AuNbS₃ (space group Cmcm, #63), Hᵢ⁰, 30-atom cell by DFT (PBEsol) => D(E) averaged from about 0.4 eV below to about 0.4 eV above EF 0.170 states/eV per atom